First-principles data

Ag$_2$ZnSnTe$_4$ (Aem2) | SevenNet-0 (machine-learned potential) | formation energy: -0.22 eV atom⁻¹
ScInAl$_4$N$_6$ (Cm) | DFT-PBEsol | formation energy: -1.24 eV atom⁻¹
Mo4Se3Te5 (P3m1) | DFT-PBE (remark: doubtful: it includes the strain energy of another functional's geometry) | formation energy: -0.37 eV atom⁻¹
SnCdSeTe (R3m) | PBE+D3(BJ) | formation energy: -0.18 eV atom⁻¹
NaNiSe$_2$ (C2/c) | PET-OMat-S (machine-learned potential) (remark: doubtful: it relaxed to a cell whose proportions differ from the given one's by over 8%) | formation energy: -0.49 eV atom⁻¹
LaInOTe (R3m) | DFT-PBEsol | formation energy: -1.73 eV atom⁻¹
Sn3SSeTe (No. 156) | DFT-r2SCAN | formation energy: -0.34 eV atom⁻¹
GaAlN2 (Cm), Cm order with 56% unlike pairs | optB88-vdW (remark: doubtful: it includes the strain energy of another functional's geometry) | formation energy: -1.13 eV atom⁻¹
rock-salt SrTe | DFT (LDA) | formation energy: -1.77 eV atom⁻¹
Cd$_2$AgBiO$_4$ (Pmc2$_1$) | DFT-PBEsol | formation energy: -0.80 eV atom⁻¹
MgSiN2 (R3m) | DFT (LDA) | formation energy: -1.12 eV atom⁻¹
TaVCN (P4/mmm) | r2SCAN+rVV10 (remark: doubtful: it includes the strain energy of another functional's geometry) | formation energy: -0.90 eV atom⁻¹